Computed values

Task: estimate the PBE0@PBE result for a nanosheet of monoclinic ordered SnS0.5Se1.5 (P2_1/m) (1 layer).
Answer: calculated minimum direct energy gap 2.344 eV